Simulation summary

According to DFT-r2SCAN, an O vacancy near the interface of SiO2 on Si(001) (model 2) (5.0 Å into the amorphous SiO2 from interface 1, total charge 0, reaction: Si-Si + H2O → Si-OH + H-Si) (remark: one path at one site in one model; may include a change elsewhere in the stack; only H's modes are counted, with one too many at the saddle; not checked against measurements) has a zero-point energy of the transition state minus that of the reactant state, with hydrogen of -0.062 eV, a forward-barrier shift from zero-point motion with deuterium of -0.044 eV, a zero-point correction to the reverse barrier with hydrogen of -0.007 eV, a zero-point energy correction to the reverse barrier for deuterium of -0.005 eV, a zero-point energy correction to the reaction energy, with hydrogen of -0.055 eV and a change in reaction energy due to zero-point energy, deuterated of -0.039 eV. According to DFT-r2SCAN, near-interfacial V_O in an amorphous Al2O3/InGa3Zn2O8 bilayer, both layers amorphous (0.8 Å into the amorphous InGa3Zn2O8 from interface 2, total charge 0, reaction: the O vacancy + H2 → 2 H on its cations) (remark: one path at one site in one model; only H's modes are counted; not checked against measurements) has a zero-point energy of the transition state minus that of the reactant state, with hydrogen of -0.064 eV, a forward-barrier shift from zero-point motion with deuterium of -0.045 eV, a zero-point correction to the reverse barrier with hydrogen of -0.039 eV, a zero-point energy correction to the reverse barrier for deuterium of -0.027 eV, a zero-point energy correction to the reaction energy, with hydrogen of -0.026 eV and a change in reaction energy due to zero-point energy, deuterated of -0.018 eV. According to DFT-r2SCAN, an As dangling-bond centre with one As, one Ga and one In neighbour near the interface of Al2O3 and As-terminated In0.5Ga0.5As(001) (1.4 Å into the In0.5Ga0.5As from interface 2, the lower As-terminated (001) face of In0.5Ga0.5As against Al2O3, total charge +1, reaction: As-H + H in a bond of the channel → bare As + H2) (remark: one path at one site in one model; the bonds that change differ from those named; more than one step, with one saddle converged; the reactants have a lower arrangement; the products have a lower arrangement; only H's modes are counted, with one too many at the saddle; not checked against measurements) has a zero-point energy of the transition state minus that of the reactant state, with hydrogen of -0.070 eV, a forward-barrier shift from zero-point motion with deuterium of -0.050 eV, a zero-point correction to the reverse barrier with hydrogen of -0.066 eV, a zero-point energy correction to the reverse barrier for deuterium of -0.047 eV, a zero-point energy correction to the reaction energy, with hydrogen of -0.004 eV and a change in reaction energy due to zero-point energy, deuterated of -0.003 eV. At the DFT-r2SCAN level, a C_3≡Si• defect near the interface of SiO2 on the polar faces of 4H-SiC (0.8 Å into the 4H-SiC from interface 1, the Si face, (0001), of 4H-SiC against SiO2, total charge +1, reaction: Si-H → bare Si + H in a nearby bond) (remark: one path at one site in one model; a route with other bond changes is lower; an end point may not be fully relaxed; only H's modes are counted, with one too many at the saddle; the same calculation in HSE06 missed its lab check) shows a zero-point energy of the transition state minus that of the reactant state, with hydrogen of 0.010 eV, a forward-barrier shift from zero-point motion with deuterium of 0.007 eV, a zero-point correction to the reverse barrier with hydrogen of -0.027 eV, a zero-point energy correction to the reverse barrier for deuterium of -0.019 eV, a zero-point energy correction to the reaction energy, with hydrogen of 0.036 eV and a change in reaction energy due to zero-point energy, deuterated of 0.026 eV. According to DFT-r2SCAN, a Si_3≡Si• defect near the interface of the HfO2/SiO2/Si(001) stack (0.6 Å into the Si from interface 4, the lower (001) face of Si against SiO2, total charge 0, reaction: Si• + HF → Si-F + H) (remark: one path at one site in one model; the released atom ends up bonded, not free; the reactants have a lower arrangement; only H's modes are counted; not checked against measurements) has a zero-point energy of the transition state minus that of the reactant state, with hydrogen of -0.178 eV, a forward-barrier shift from zero-point motion with deuterium of -0.126 eV, a zero-point correction to the reverse barrier with hydrogen of -0.049 eV, a zero-point energy correction to the reverse barrier for deuterium of -0.035 eV, a zero-point energy correction to the reaction energy, with hydrogen of -0.129 eV and a change in reaction energy due to zero-point energy, deuterated of -0.091 eV. At the DFT-r2SCAN level, vacant O site near the boundary between non-crystalline SiO2 and non-crystalline InGaZnO4 (model 2) (6.4 Å into the amorphous InGaZnO4 from interface 2, total charge 0, reaction: the O vacancy + H2 → 2 H on its cations) (remark: one path at one site in one model; only H's modes are counted; not checked against measurements) shows a zero-point energy of the transition state minus that of the reactant state, with hydrogen of -0.116 eV, a forward-barrier shift from zero-point motion with deuterium of -0.082 eV, a zero-point correction to the reverse barrier with hydrogen of -0.115 eV, a zero-point energy correction to the reverse barrier for deuterium of -0.081 eV, a zero-point energy correction to the reaction energy, with hydrogen of -0.001 eV and a change in reaction energy due to zero-point energy, deuterated of -0.001 eV. According to DFT-r2SCAN, Si dangling bond back-bonded to two Si and one O near the Al2O3/Si(001) interface (0.6 Å into the Si from interface 1, the upper (001) face of Si against Al2O3, total charge +1, reaction: Si-H + H on an anion → bare Si + H2) (remark: one path at one site in one model; only H's modes are counted; the same calculation in HSE06 missed its lab check) has a zero-point energy of the transition state minus that of the reactant state, with hydrogen of -0.145 eV, a forward-barrier shift from zero-point motion with deuterium of -0.102 eV, a zero-point correction to the reverse barrier with hydrogen of 0.003 eV, a zero-point energy correction to the reverse barrier for deuterium of 0.002 eV, a zero-point energy correction to the reaction energy, with hydrogen of -0.148 eV and a change in reaction energy due to zero-point energy, deuterated of -0.105 eV. At the DFT-r2SCAN level, near-interfacial V_O in an amorphous Al2O3/In3GaZn2O8 bilayer, both layers amorphous (0.4 Å into the amorphous Al2O3 from interface 1, total charge +1, reaction: H in the O vacancy → the vacancy + H on a nearby anion) (remark: one path at one site in one model; only H's modes are counted; not checked against measurements) shows a zero-point energy of the transition state minus that of the reactant state, with hydrogen of -0.046 eV, a forward-barrier shift from zero-point motion with deuterium of -0.033 eV, a zero-point correction to the reverse barrier with hydrogen of -0.166 eV, a zero-point energy correction to the reverse barrier for deuterium of -0.117 eV, a zero-point energy correction to the reaction energy, with hydrogen of 0.120 eV and a change in reaction energy due to zero-point energy, deuterated of 0.085 eV. At the r2SCAN+rVV10 level, an S vacancy near the interface of amorphous Al2O3 on single-layer MoS2 (1.5 Å into the monolayer MoS2 from interface 1, total charge +1, reaction: H in the S vacancy → the vacancy + H on a nearby anion) (remark: one path at one site in one model; only H's modes are counted; not checked against measurements) shows a zero-point energy of the transition state minus that of the reactant state, with hydrogen of 0.010 eV, a forward-barrier shift from zero-point motion with deuterium of 0.007 eV, a zero-point correction to the reverse barrier with hydrogen of -0.135 eV, a zero-point energy correction to the reverse barrier for deuterium of -0.096 eV, a zero-point energy correction to the reaction energy, with hydrogen of 0.146 eV and a change in reaction energy due to zero-point energy, deuterated of 0.103 eV. At the DFT-r2SCAN level, a near-interface oxygen vacancy in the Al2O3/Ga-terminated GaAs(001) stack (0.1 Å into the amorphous Al2O3 from interface 1, the upper cation-terminated (001) face of GaAs against Al2O3, total charge 0, reaction: the O vacancy + H2 → 2 H on its cations) (remark: one path at one site in one model; only H's modes are counted; not checked against measurements) shows a zero-point energy of the transition state minus that of the reactant state, with hydrogen of -0.026 eV, a forward-barrier shift from zero-point motion with deuterium of -0.018 eV, a zero-point correction to the reverse barrier with hydrogen of -0.002 eV, a zero-point energy correction to the reverse barrier for deuterium of -0.001 eV, a zero-point energy correction to the reaction energy, with hydrogen of -0.024 eV and a change in reaction energy due to zero-point energy, deuterated of -0.017 eV. According to DFT-r2SCAN, a Ge dangling bond (backed by two Si and one Ge) near the interface of SiO2 on relaxed Si0.25Ge0.75(001) (1.4 Å into the Si0.25Ge0.75 from interface 1, total charge +1, reaction: Ge-H + H in a bond of the channel → bare Ge + H2) (remark: one path at one site in one model; the reactants have a lower arrangement; only H's modes are counted; the same calculation in HSE06 missed its lab check) has a zero-point energy of the transition state minus that of the reactant state, with hydrogen of -0.093 eV, a forward-barrier shift from zero-point motion with deuterium of -0.066 eV, a zero-point correction to the reverse barrier with hydrogen of -0.057 eV, a zero-point energy correction to the reverse barrier for deuterium of -0.040 eV, a zero-point energy correction to the reaction energy, with hydrogen of -0.036 eV and a change in reaction energy due to zero-point energy, deuterated of -0.026 eV. According to DFT-r2SCAN, Ge dangling bond back-bonded to two Ge and one O near the Al2O3/Ge(001) interface (0.3 Å into the Ge from interface 2, the lower (001) face of Ge against Al2O3, total charge +1, reaction: among the atoms of Ge-H + H in a bond of the channel, a step that breaks Ge-H, Ge-H, Ge-H and O-Al and forms Ge-H, Ge-Ge and O-H) (remark: one path at one site in one model; a more direct path may be much lower; more than one step, with one saddle converged; only H's modes are counted; not checked against measurements) has a zero-point energy of the transition state minus that of the reactant state, with hydrogen of -0.080 eV, a forward-barrier shift from zero-point motion with deuterium of -0.056 eV, a zero-point correction to the reverse barrier with hydrogen of -0.193 eV, a zero-point energy correction to the reverse barrier for deuterium of -0.136 eV, a zero-point energy correction to the reaction energy, with hydrogen of 0.113 eV and a change in reaction energy due to zero-point energy, deuterated of 0.080 eV. At the DFT-r2SCAN level, a Si dangling bond (backed by two Ge and one O) near the interface of HfO2/SiO2 on Si0.75Ge0.25(001) strained to Si (0.4 Å into the Si0.75Ge0.25 from interface 4, the lower (001) face of Si0.75Ge0.25 against SiO2, total charge 0, reaction: Si• + HCl → Si-Cl + H) (remark: one path at one site in one model; the released atom ends up bonded, not free; only H's modes are counted, with one too many at the saddle; not checked against measurements) shows a zero-point energy of the transition state minus that of the reactant state, with hydrogen of -0.091 eV, a forward-barrier shift from zero-point motion with deuterium of -0.064 eV, a zero-point correction to the reverse barrier with hydrogen of -0.057 eV, a zero-point energy correction to the reverse barrier for deuterium of -0.040 eV, a zero-point energy correction to the reaction energy, with hydrogen of -0.034 eV and a change in reaction energy due to zero-point energy, deuterated of -0.024 eV. At the DFT-r2SCAN level, an N vacancy near the interface of Si3N4 on the polar faces of Al0.25Ga0.75N (1.4 Å into the amorphous Si3N4 from interface 2, the N face, (000-1), of Al0.25Ga0.75N against Si3N4, total charge +2, reaction: H in the N vacancy → the vacancy + H on a nearby anion) (remark: one path at one site in one model; only H's modes are counted; not checked against measurements) shows a zero-point energy of the transition state minus that of the reactant state, with hydrogen of -0.115 eV, a forward-barrier shift from zero-point motion with deuterium of -0.081 eV, a zero-point correction to the reverse barrier with hydrogen of -0.188 eV, a zero-point energy correction to the reverse barrier for deuterium of -0.133 eV, a zero-point energy correction to the reaction energy, with hydrogen of 0.073 eV and a change in reaction energy due to zero-point energy, deuterated of 0.051 eV. At the DFT-r2SCAN level, an N dangling bond bonded to two Si, close to the interface of Si3N4 on polar GaN faces (3.3 Å into the amorphous Si3N4 from interface 2, the N face, (000-1), of GaN against Si3N4, total charge 0, reaction: N• + H2 → N-H + H) (remark: one path at one site in one model; the released atom ends up bonded, not free; more than one step, with one saddle converged; only H's modes are counted; not checked against measurements) shows a zero-point energy of the transition state minus that of the reactant state, with hydrogen of -0.078 eV, a forward-barrier shift from zero-point motion with deuterium of -0.055 eV, a zero-point correction to the reverse barrier with hydrogen of -0.296 eV, a zero-point energy correction to the reverse barrier for deuterium of -0.210 eV, a zero-point energy correction to the reaction energy, with hydrogen of 0.218 eV and a change in reaction energy due to zero-point energy, deuterated of 0.154 eV. At the r2SCAN+rVV10 level, an O vacancy near the interface of amorphous HfO2 on monolayer WSe2 (6.3 Å into the amorphous HfO2 from interface 1, total charge +1, reaction: H in the O vacancy → the vacancy + H on a nearby anion) (remark: one path at one site in one model; an end point may not be fully relaxed; may include a change elsewhere in the stack; more than one step, with one saddle converged; the path dips below its start; only H's modes are counted; not checked against measurements) shows a zero-point energy of the transition state minus that of the reactant state, with hydrogen of -0.045 eV, a forward-barrier shift from zero-point motion with deuterium of -0.032 eV, a zero-point correction to the reverse barrier with hydrogen of -0.179 eV, a zero-point energy correction to the reverse barrier for deuterium of -0.127 eV, a zero-point energy correction to the reaction energy, with hydrogen of 0.135 eV and a change in reaction energy due to zero-point energy, deuterated of 0.095 eV. According to DFT-r2SCAN, Ge dangling bond back-bonded to two Ge and one O near the GeO2/Ge(001) interface (0.9 Å into the Ge from interface 1, total charge +1, reaction: Ge-H + H in a bond of the channel → bare Ge + H2) (remark: one path at one site in one model; more than one step, with one saddle converged; only H's modes are counted; not checked against measurements) has a zero-point energy of the transition state minus that of the reactant state, with hydrogen of -0.071 eV, a forward-barrier shift from zero-point motion with deuterium of -0.050 eV, a zero-point correction to the reverse barrier with hydrogen of -0.069 eV, a zero-point energy correction to the reverse barrier for deuterium of -0.049 eV, a zero-point energy correction to the reaction energy, with hydrogen of -0.001 eV and a change in reaction energy due to zero-point energy, deuterated of -0.001 eV. According to DFT-r2SCAN, an O vacancy near the interface of Si4O5N2 on Si(001) (4.7 Å into the amorphous Si4O5N2 from interface 1, total charge 0, reaction: among the atoms of Si-Si + a free H atom, a step that forms Si-H) (remark: one path at one site in one model; a more direct path may be much lower; the start was held apart, and is no minimum; a doubtful saddle; no saddle lies above both ends; more than one step, with one saddle converged; only H's modes are counted; not checked against measurements) has a zero-point energy of the transition state minus that of the reactant state, with hydrogen of 0.000 eV, a forward-barrier shift from zero-point motion with deuterium of 0.000 eV, a zero-point correction to the reverse barrier with hydrogen of -0.185 eV, a zero-point energy correction to the reverse barrier for deuterium of -0.131 eV, a zero-point energy correction to the reaction energy, with hydrogen of 0.185 eV and a change in reaction energy due to zero-point energy, deuterated of 0.131 eV. According to DFT-r2SCAN, regular network Ga-O bond near the interface of a-InGaZnO4 with an a-Al2O3 overlayer (2.3 Å into the amorphous InGaZnO4 from interface 1, total charge 0, reaction: among the atoms of Ga-O + H2, a step that breaks Ga-O, In-O, In-O, In-O, Zn-O, Zn-O, Zn-O, O-Al and H-H and forms In-O, In-O, Zn-O, Zn-H, Zn-O, O-H and O-Al) (remark: one path at one site in one model; a more direct path may be much lower; may include a change elsewhere in the stack; only H's modes are counted; not checked against measurements) has a zero-point energy of the transition state minus that of the reactant state, with hydrogen of -0.065 eV, a forward-barrier shift from zero-point motion with deuterium of -0.046 eV, a zero-point correction to the reverse barrier with hydrogen of -0.118 eV, a zero-point energy correction to the reverse barrier for deuterium of -0.084 eV, a zero-point energy correction to the reaction energy, with hydrogen of 0.053 eV and a change in reaction energy due to zero-point energy, deuterated of 0.038 eV. According to DFT-r2SCAN, an O vacancy near the interface of Hf0.5Zr0.5O2/SiO2 on Si(001) (0.1 Å into the amorphous Hf0.5Zr0.5O2 from interface 2, the first interface of SiO2 with Hf0.5Zr0.5O2, total charge 0, reaction: the O vacancy + H2 → 2 H on its cations) (remark: one path at one site in one model; only H's modes are counted; not checked against measurements) has a zero-point energy of the transition state minus that of the reactant state, with hydrogen of -0.061 eV, a forward-barrier shift from zero-point motion with deuterium of -0.043 eV, a zero-point correction to the reverse barrier with hydrogen of -0.057 eV, a zero-point energy correction to the reverse barrier for deuterium of -0.040 eV, a zero-point energy correction to the reaction energy, with hydrogen of -0.004 eV and a change in reaction energy due to zero-point energy, deuterated of -0.003 eV. According to DFT-r2SCAN, regular network O atom close to the interface of amorphous Al2O3 on amorphous InGaZn4O7 (3.7 Å into the amorphous InGaZn4O7 from interface 1, total charge +1, reaction: O-H → H on another O, sought towards the channel's middle) (remark: one path at one site in one model; the reactants have a lower arrangement; only H's modes are counted; not checked against measurements) has a zero-point energy of the transition state minus that of the reactant state, with hydrogen of -0.141 eV, a forward-barrier shift from zero-point motion with deuterium of -0.100 eV, a zero-point correction to the reverse barrier with hydrogen of -0.136 eV, a zero-point energy correction to the reverse barrier for deuterium of -0.096 eV, a zero-point energy correction to the reaction energy, with hydrogen of -0.005 eV and a change in reaction energy due to zero-point energy, deuterated of -0.003 eV. At the DFT-r2SCAN level, a dangling bond of O3≡Si• type near the SiO2/Si0.75Ge0.25(001) interface (Si0.75Ge0.25 strained to Si) (3.6 Å into the amorphous SiO2 from interface 2, total charge +1, reaction: Si-H + H on an anion → bare Si + H2) (remark: one path at one site in one model; only H's modes are counted; the same calculation in HSE06 missed its lab check) shows a zero-point energy of the transition state minus that of the reactant state, with hydrogen of -0.149 eV, a forward-barrier shift from zero-point motion with deuterium of -0.105 eV, a zero-point correction to the reverse barrier with hydrogen of 0.011 eV, a zero-point energy correction to the reverse barrier for deuterium of 0.008 eV, a zero-point energy correction to the reaction energy, with hydrogen of -0.160 eV and a change in reaction energy due to zero-point energy, deuterated of -0.113 eV. According to DFT-r2SCAN, a Ga DB backed by three N atoms near the interface of SiO2 with the polar faces of GaN (0.7 Å into the GaN from interface 1, the Ga face, (0001), of GaN against SiO2, total charge 0, reaction: Ga-H → bare Ga + H on a nearby anion) (remark: one path at one site in one model; the end is hardly a minimum; only H's modes are counted; not checked against measurements) has a zero-point energy of the transition state minus that of the reactant state, with hydrogen of -0.074 eV, a forward-barrier shift from zero-point motion with deuterium of -0.052 eV, a zero-point correction to the reverse barrier with hydrogen of -0.110 eV, a zero-point energy correction to the reverse barrier for deuterium of -0.078 eV, a zero-point energy correction to the reaction energy, with hydrogen of 0.036 eV and a change in reaction energy due to zero-point energy, deuterated of 0.026 eV. According to DFT-r2SCAN, a regular Si-O bond near the interface of monoclinic HfO2(001) on amorphous SiO2 (0.6 Å into the amorphous SiO2 from interface 1, total charge 0, reaction: Si-O + H2 → Si-H + H-O) (remark: one path at one site in one model; the bonds that change differ from those named; may include a change elsewhere in the stack; more than one step, with one saddle converged; only H's modes are counted, with one too many at the saddle; not checked against measurements) has a zero-point energy of the transition state minus that of the reactant state, with hydrogen of 0.222 eV, a forward-barrier shift from zero-point motion with deuterium of 0.157 eV, a zero-point correction to the reverse barrier with hydrogen of -0.021 eV, a zero-point energy correction to the reverse barrier for deuterium of -0.015 eV, a zero-point energy correction to the reaction energy, with hydrogen of 0.244 eV and a change in reaction energy due to zero-point energy, deuterated of 0.172 eV. According to DFT-r2SCAN, N vacancy close to the Si(001)/Si2N2O interface (0.4 Å into the amorphous Si2N2O from interface 1, total charge +1, reaction: among the atoms of the N vacancy + H2, a step that breaks Si-Si and H-H and forms Si-H, Si-H and Si-H) (remark: one path at one site in one model; a more direct path may be much lower; the H2 is bound to the site; the start is hardly a minimum; only H's modes are counted; not checked against measurements) has a zero-point energy of the transition state minus that of the reactant state, with hydrogen of -0.032 eV, a forward-barrier shift from zero-point motion with deuterium of -0.022 eV, a zero-point correction to the reverse barrier with hydrogen of -0.073 eV, a zero-point energy correction to the reverse barrier for deuterium of -0.052 eV, a zero-point energy correction to the reaction energy, with hydrogen of 0.041 eV and a change in reaction energy due to zero-point energy, deuterated of 0.029 eV. At the DFT-r2SCAN level, a Ge dangling bond (backed by three Ge) near the interface of SiO2 on Ge(001) (0.7 Å into the Ge from interface 1, total charge 0, reaction: Ge• + H2O → Ge-OH + H) (remark: one path at one site in one model; a route with other bond changes is lower; the released atom ends up bonded, not free; an end point may not be fully relaxed; more than one step, with one saddle converged; the path dips below its end; only H's modes are counted; not checked against measurements) shows a zero-point energy of the transition state minus that of the reactant state, with hydrogen of -0.184 eV, a forward-barrier shift from zero-point motion with deuterium of -0.130 eV, a zero-point correction to the reverse barrier with hydrogen of -0.078 eV, a zero-point energy correction to the reverse barrier for deuterium of -0.055 eV, a zero-point energy correction to the reaction energy, with hydrogen of -0.107 eV and a change in reaction energy due to zero-point energy, deuterated of -0.075 eV. At the DFT-r2SCAN level, near-interfacial V_O in an amorphous HfO2/In3GaZn2O8 bilayer, both layers amorphous (0.8 Å into the amorphous HfO2 from interface 1, total charge +1, reaction: H in the O vacancy → the vacancy + H on a nearby anion) (remark: one path at one site in one model; more than one step, with one saddle converged; the products have a lower arrangement; only H's modes are counted; not checked against measurements) shows a zero-point energy of the transition state minus that of the reactant state, with hydrogen of -0.080 eV, a forward-barrier shift from zero-point motion with deuterium of -0.057 eV, a zero-point correction to the reverse barrier with hydrogen of -0.223 eV, a zero-point energy correction to the reverse barrier for deuterium of -0.158 eV, a zero-point energy correction to the reaction energy, with hydrogen of 0.143 eV and a change in reaction energy due to zero-point energy, deuterated of 0.101 eV. At the DFT-r2SCAN level, regular network O atom close to the interface of amorphous HfO2 on amorphous In2O3 (1.7 Å into the amorphous HfO2 from interface 2, total charge +1, reaction: O-H → H on another O, sought towards the channel's middle) (remark: one path at one site in one model; the products have a lower arrangement; only H's modes are counted; not checked against measurements) shows a zero-point energy of the transition state minus that of the reactant state, with hydrogen of -0.136 eV, a forward-barrier shift from zero-point motion with deuterium of -0.097 eV, a zero-point correction to the reverse barrier with hydrogen of -0.123 eV, a zero-point energy correction to the reverse barrier for deuterium of -0.087 eV, a zero-point energy correction to the reaction energy, with hydrogen of -0.014 eV and a change in reaction energy due to zero-point energy, deuterated of -0.010 eV. According to DFT-r2SCAN, a Ga DB backed by three N atoms near the GaN(0001)/Al2SiO5 interface (0.9 Å into the GaN from interface 1, the Ga face, (0001), of GaN against Al2SiO5, total charge +1, reaction: Ga-H + H on an anion → bare Ga + H2) (remark: one path at one site in one model; the reactants have a lower arrangement; only H's modes are counted, with one too many at the saddle; not checked against measurements) has a zero-point energy of the transition state minus that of the reactant state, with hydrogen of -0.086 eV, a forward-barrier shift from zero-point motion with deuterium of -0.061 eV, a zero-point correction to the reverse barrier with hydrogen of -0.019 eV, a zero-point energy correction to the reverse barrier for deuterium of -0.013 eV, a zero-point energy correction to the reaction energy, with hydrogen of -0.067 eV and a change in reaction energy due to zero-point energy, deuterated of -0.048 eV. According to DFT-r2SCAN, a dangling-bond center As2O≡In• near the interface between HfO2 and an In-terminated InAs(001) substrate (0.3 Å into the InAs from interface 1, the upper cation-terminated (001) face of InAs against HfO2, total charge 0, reaction: In• + H2O → In-OH + H) (remark: one path at one site in one model; the released atom ends up bonded, not free; an end point may not be fully relaxed; more than one step, with one saddle converged; only H's modes are counted; not checked against measurements) has a zero-point energy of the transition state minus that of the reactant state, with hydrogen of -0.201 eV, a forward-barrier shift from zero-point motion with deuterium of -0.142 eV, a zero-point correction to the reverse barrier with hydrogen of -0.072 eV, a zero-point energy correction to the reverse barrier for deuterium of -0.051 eV, a zero-point energy correction to the reaction energy, with hydrogen of -0.129 eV and a change in reaction energy due to zero-point energy, deuterated of -0.091 eV. According to DFT-r2SCAN, near-interfacial V_O in an amorphous HfO2/InGaZnO4 bilayer, both layers amorphous (1.0 Å into the amorphous InGaZnO4 from interface 1, total charge 0, reaction: the O vacancy + H2 → 2 H on its cations) (remark: one path at one site in one model; an end point may not be fully relaxed; only H's modes are counted; not checked against measurements) has a zero-point energy of the transition state minus that of the reactant state, with hydrogen of -0.129 eV, a forward-barrier shift from zero-point motion with deuterium of -0.091 eV, a zero-point correction to the reverse barrier with hydrogen of -0.082 eV, a zero-point energy correction to the reverse barrier for deuterium of -0.058 eV, a zero-point energy correction to the reaction energy, with hydrogen of -0.048 eV and a change in reaction energy due to zero-point energy, deuterated of -0.034 eV. According to DFT-r2SCAN, a near-interfacial V_O center in the SiO2 (amorphous)/β-Ga2O3(010) stack (0.8 Å into the β-Ga2O3 from interface 1, total charge +1, reaction: H in the O vacancy → the vacancy + H on a nearby anion) (remark: one path at one site in one model; an end point may not be fully relaxed; the products have a lower arrangement; only H's modes are counted; not checked against measurements) has a zero-point energy of the transition state minus that of the reactant state, with hydrogen of -0.063 eV, a forward-barrier shift from zero-point motion with deuterium of -0.044 eV, a zero-point correction to the reverse barrier with hydrogen of -0.162 eV, a zero-point energy correction to the reverse barrier for deuterium of -0.115 eV, a zero-point energy correction to the reaction energy, with hydrogen of 0.100 eV and a change in reaction energy due to zero-point energy, deuterated of 0.071 eV.